DFT results

Crystal; Symmetry; Method; Computed E_gap [eV]; measured
tetragonal AlFO₄Sr₃; I4/mcm, No. 140; DFT-HSE06; 5.9; -
tetragonal MnO; P4₂/mnm, No. 136; PBE+U; 1.0; MnO (manganosite, Fm-3m): band gap = 3.6 eV
tetragonal B₂O₆SiSr; I4̄2d, No. 122; DFT-HSE06; 6.8; -
BaSrB2O5; P4/nbm; DFT-HSE06; 6.1; -
rhombohedral OPYZn; R3̄m, No. 166; DFT-HSE06; 2.0; -
monoclinic HfLi₂O₃; C2/c, No. 15; DFT-HSE06; 6.0; -
tetragonal BNi₂; I4/mcm, No. 140; DFT-r2SCAN; 0.0; band gap = 0 eV (metallic, no gap)
tetragonal C₂O₆SrZn; P4̄n2, No. 118; DFT-r2SCAN; 4.2; -
BaMgSiO4; I-4; DFT-HSE06; 6.1; -
trigonal Ag₆ClF₃Mo₂O₇; P3m1, No. 156; DFT-r2SCAN; 2.0; -
tetragonal BBaLaO₄; P4̄2₁m, No. 113; DFT-HSE06; 4.1; -
rhombohedral FLi; R3̄m, No. 166; DFT-HSE06; 11.5; FLi (NaCl structure, Fm-3m): band gap = 13.6 eV